Simulation summary

HSE gives beta-MoO3 a maximum zone-centre phonon frequency ω_max of the modelled cell of 1074 1/cm.
SOGGA predicts that Sn3GeO8 (space group R-3) has a maximum zone-centre phonon frequency ω_max of the modelled cell of 669.6 1/cm and an energy of mixing ΔE_mix (reference states: SnO2 and GeO2, both in space group Pa-3) of 3.572 meV atom⁻¹.
HSE gives BaMgN12 (space group F222) a maximum zone-centre phonon frequency ω_max of the modelled cell of 2211 1/cm.
GGA-PBEsol predicts that Cu2SiTeS2 (space group Cc) has a maximum zone-centre phonon frequency ω_max of the modelled cell of 471.3 1/cm and an energy of mixing ΔE_mix (reference states: Cu2SiS3 and Cu2SiTe3, both in space group Imm2) of 57.24 meV atom⁻¹.
HSE gives La8Se11S (space group Pm) a maximum zone-centre phonon frequency ω_max of the modelled cell of 249.5 1/cm and an energy of mixing ΔE_mix (reference states: La2S3 and La2Se3, both in space group Pnma) of 2.242 meV atom⁻¹.
rev-vdW-DF2 predicts that galena (PbS) has a maximum zone-centre phonon frequency ω_max of the modelled cell of 225.1 1/cm.
SevenNet-0 (machine-learned potential) predicts that MgMnAu3Sn (space group R3m) (remark: not the ground state) has a maximum zone-centre phonon frequency ω_max of the modelled cell of 251.8 1/cm.
HSE predicts that Al4Sb3As (space group Pm-3m) has a maximum zone-centre phonon frequency ω_max of the modelled cell of 236.4 1/cm.
rVV10 predicts that SnSiS2Te2 (space group P2_1) has a maximum zone-centre phonon frequency ω_max of the modelled cell of 485.8 1/cm and an energy of mixing ΔE_mix (reference states: SiSTe and SnSTe, both in space group P21/c) of 2.491 meV atom⁻¹.
GGA-PBEsol gives CsIO3 (space group R3m) a maximum zone-centre phonon frequency ω_max of the modelled cell of 762.7 1/cm.
GGA-PBEsol gives Mg5CdS6 (space group Cm) a maximum zone-centre phonon frequency ω_max of the modelled cell of 344.8 1/cm and an energy of mixing ΔE_mix (reference states: CdS and MgS, both in space group F-43m) of -0.490 meV atom⁻¹.
GGA-PBEsol gives Cu3SbTe4 (space group P-43m) a maximum zone-centre phonon frequency ω_max of the modelled cell of 188.4 1/cm, an isotropic Poisson ratio (VRH) of 0.367, a longitudinal acoustic velocity (polycrystalline average) of 3.569 km s⁻¹, a polycrystalline transverse sound velocity of 1.635 km s⁻¹ and a Debye temperature from elastic constants of 182.5 K.
r²SCAN gives Cs3HF2 (space group P-3m1) a maximum zone-centre phonon frequency ω_max of the modelled cell of 687.6 1/cm.
PET-OMat-S (machine-learned potential) gives MgNiO2 (space group Pmmm) (-4.5% strain along the [001] axis, no transverse cell relaxation) a maximum zone-centre phonon frequency ω_max of the modelled cell of 610.2 1/cm, a strain energy per atom of 20.08 meV atom⁻¹ and a uniaxial stress (+ tensile, − compressive) of -16.73 GPa.
PET-MAD-S 1.6 (machine-learned potential) gives KRbSnCl6 (space group P3m1) a maximum zone-centre phonon frequency ω_max of the modelled cell of 302.0 1/cm.
SevenNet-0 (machine-learned potential) gives Hf3VO8 (space group Immm) a maximum zone-centre phonon frequency ω_max of the modelled cell of 738.1 1/cm.